{"formula": "baddeleyite (ZrO2)", "case": "Au_{Zr} center, charge -1, atom: Au with 4 O at 1.96 to 2.03 Å, part of the defect", "xc": "PBEsol ΔSCF on r²SCAN geometries", "remark": "such values missed their lab check, which had only other elements; the frozen core may make Au's shifts too large", "ΔE_B(Au 4f) relative to Au_Zr (q = -3) [eV]": 2.41}